Compound  Functional  Remark  Result
isolated Ca atom on unsupported graphene with a divacancy whose rim has 4 C sites occupied by N  r2SCAN+rVV10  this method missed its lab check  binding energy (at its deepest site, against the free atom, positive if bound) 6.60 eV; energy relative to the free atom (at the transition state for passing through) -4.46 eV; energy relative to bulk Ca (at its deepest site) -4.37 eV; energy relative to bulk Ca (at the transition state for passing through) -2.22 eV; energy relative to an adatom on the pristine sheet (at its deepest site) -5.41 eV; energy relative to an adatom on the pristine sheet (at the transition state for passing through) -3.26 eV
Co adatom on free-standing graphene with a divacancy  r2SCAN+rVV10  this method missed its lab check  binding energy (at its deepest site, against the free atom, positive if bound) 6.09 eV; energy relative to the free atom (at the transition state for passing through) -6.05 eV; energy relative to bulk Co (at its deepest site) -1.19 eV; energy relative to bulk Co (at the transition state for passing through) -1.16 eV; energy relative to an adatom on the pristine sheet (at its deepest site) -5.26 eV; energy relative to an adatom on the pristine sheet (at the transition state for passing through) -5.23 eV